## Ir in Fm-3m, free-standing 0.77 nm thick (100) film, 4 atomic layers, with 6.7 N atoms/nm² adsorbed in an ordered layer on the top face
PBEsol on rescaled r2SCAN geometries results
remark: not checked against measurements
adsorption energy per N atom (against ½ N2, negative if bound, without zero-point energy): -0.42 eV

## RuAl in Pm-3m, unsupported 0.75-nm-thick nanosheet with (100) faces, made, 5 atomic layers, both faces Al-terminated, with 5.6 N atoms/nm² adsorbed in an ordered layer on the top face
DFT (r2SCAN) results
remark: not checked against measurements; the adsorbed layer is unstable against desorbing as molecules
adsorption energy per N atom (against ½ N2, negative if bound, without zero-point energy): 0.13 eV

## TiSi2 in Fddd, free-standing 0.64 nm thick (001) film, with a the shortest axis and c the longest, 3 atomic layers, with 5.1 N atoms/nm² adsorbed in an ordered layer on the top face
DFT (r2SCAN) results
remark: not checked against measurements
adsorption energy per N atom (against ½ N2, negative if bound, without zero-point energy): -1.65 eV

## MoP in P-6m2, free-standing 0.84 nm thick (10-10) film, 6 atomic layers, unlike faces with the top one P-terminated, with 9.7 N atoms/nm² adsorbed in an ordered layer on the top face
DFT (r2SCAN) results
remark: not checked against measurements; the adsorbed layer is unstable against desorbing as molecules
adsorption energy per N atom (against ½ N2, negative if bound, without zero-point energy): 0.99 eV

## CoSi2 in Fm-3m, unsupported 1.84-nm-thick nanosheet with (111) faces, made, 18 atomic layers, both faces Si-terminated and cut 0.77 Å above the next Co layer, with 8.2 N atoms/nm² adsorbed in an ordered layer on the top face
RPBE on rescaled r2SCAN geometries results
remark: not checked against measurements
adsorption energy per N atom (against ½ N2, negative if bound, without zero-point energy): 1.48 eV

## MoSi2 in I4/mmm, free-standing 0.78 nm thick (001) film, 6 atomic layers, both faces Si-terminated and cut 1.29 Å above the next Mo layer, with 9.7 N atoms/nm² adsorbed in an ordered layer on the top face
PBEsol on rescaled r2SCAN geometries results
remark: not checked against measurements
adsorption energy per N atom (against ½ N2, negative if bound, without zero-point energy): -0.63 eV

## NiAl in Pm-3m, unsupported 3.04-nm-thick nanosheet with (110) faces, made, 15 atomic layers, with 8.6 N atoms/nm² adsorbed in an ordered layer on the top face
PBEsol on rescaled r2SCAN geometries results
remark: not checked against measurements
adsorption energy per N atom (against ½ N2, negative if bound, without zero-point energy): 0.34 eV

## Ru in P63/mmc, unsupported 1.71-nm-thick nanosheet with (0001) faces, made, 8 atomic layers, with 7.9 N atoms/nm² adsorbed in an ordered layer on the top face
RPBE on rescaled r2SCAN geometries results
remark: not checked against measurements
adsorption energy per N atom (against ½ N2, negative if bound, without zero-point energy): -0.29 eV

## W in Im-3m, unsupported 0.67-nm-thick nanosheet with (110) faces, made, 3 atomic layers, with 7 N atoms/nm² adsorbed in an ordered layer on the top face
RPBE on rescaled r2SCAN geometries results
remark: not checked against measurements
adsorption energy per N atom (against ½ N2, negative if bound, without zero-point energy): -1.39 eV

## Mo in Im-3m, unsupported 0.63-nm-thick nanosheet with (100) faces, made, 4 atomic layers, with 10.1 N atoms/nm² adsorbed in an ordered layer on the top face
DFT (r2SCAN) results
remark: not checked against measurements; magnetic here, unlike the bulk, perhaps spuriously
adsorption energy per N atom (against ½ N2, negative if bound, without zero-point energy): -1.90 eV